HSE06 on r²SCAN geometries gives an O atom (bonded to 1 In, 1 Ga and 2 Zn; 3.13 Å from the defect) at an O vacancy (charge +2; the missing O was bonded to 3 In and 1 Zn; nearest metals In at 1.8 Å, Zn at 2.2 Å, In at 2.4 Å, In at 2.6 Å and Zn at 3.3 Å) in InGaZnO₄ (amorphous, quench rate = 270 K/ps) (remark: such values missed their lab check; a learned potential made the glass; includes a lasting rearrangement of the glass) a ¹⁷O quadrupole coupling C_Q (eQV_zz/h) of -1.31 MHz.